HISS gives Zr3TiPt4Pd8 (I4/mmm) an energy of mixing from ZrPtPd2 and TiPtPd2 in the P4/mmm structure of 2.870 meV/atom.
MS-B86bl gives Pd8Pt4Ti3Zr (I4/mmm) (remark: doubtful: it includes the strain energy of another functional's geometry) an energy of mixing from ZrPtPd2 and TiPtPd2 in the P4/mmm structure of 4.873 meV/atom.